Computed values

Ag2SbF8 (C2/m)
functional: r2SCAN+rVV10
density of states at the Fermi level with spin-orbit coupling: 0.11 per eV per atom

LaAgOS (P4/nmm, tetragonal), N(O), at the defect's most favorable μ limit
functional: r2SCAN with HSE06 band edges
remark: The perfect crystal gains by a distortion that a defect or a carrier set off in another calculation, so it is probably unstable at 0 K, and these numbers are for the undistorted form
ΔEf(q = +2) with the Fermi energy at the VBM: 2.89 eV
ΔEf(q = -1) with the Fermi energy at the VBM: 4.31 eV

Cs3Bi2Br9 perovskite, V(Cs), Wyckoff position 1a at (0, 0, 0), chemical potentials most favourable to the defect
functional: r2SCAN+rVV10 with HSE06 band edges
remark: further charges may be stable
midgap formation energy: 0.66 eV

NaCa2Si3O8(OH) (P-1), interstitial O
functional: r2SCAN with HSE06 band edges
E_ZPL (hole capture, initial charge -1): 3.63 eV
E_rel (h⁺ capture at q = -1): 2.84 eV

LaV(PO4)2 (C2), (101) surface, ending in 4 O over P
functional: r2SCAN+U
surface energy per unit area: 0.81 J/m²

SrPdAu4 (P-6m2), (10-10) surface, ending in SrAu over Pd and, on the other side, ending in Au over 2 Au
functional: r2SCAN meta-GGA
mean surface excess energy per unit area: 0.98 J/m²
half the trace of the mean surface stress tensor (tensile positive): 1.5 N/m

GeSi2As3 (C2/m, monoclinic), S(As), 4i position, fractional coordinates 0.33, 0, 0.33
functional: DD-RSH-CAM
donor level (1+/0) above Ev: 1.25 eV
donor level (1+/0) below Ec: 0.04 eV

SrAu2O4 (I4_1/a, tetragonal), (121) facet, top layer Au, then O, from the bulk band edges
functional: HSE06 hybrid DFT
ionization energy: 7.07 eV

Pd13Ge2 (P-1, triclinic), (11-2) facet, top layer Pd13Ge2, then Pd13Ge2
functional: r2SCAN meta-GGA
direction-averaged surface stress (tensile positive): 2.2 N/m

CsOH (Pnma, orthorhombic), N(O), at the defect's most favorable μ limit
functional: r2SCAN with HSE06 band edges
ΔEf(q = +1) with the Fermi energy at the VBM: 0.92 eV
ΔEf(q = 0) with the Fermi energy at the VBM: 2.29 eV
ΔEf(q = -1) with the Fermi energy at the VBM: 5.74 eV

Ba2HgS3 (Pnma, orthorhombic), (001) facet, top layer Hg, then S, from the bulk band edges
functional: r2SCAN+rVV10
ionization energy: 5.76 eV

SrAs2O6 (P63/mcm), (10-10) surface, ending in 2 O over As
functional: r2SCAN meta-GGA
occupied surface-state energy relative to the VBM: 0.60 eV
direction-averaged surface stress (tensile positive): 1.5 N/m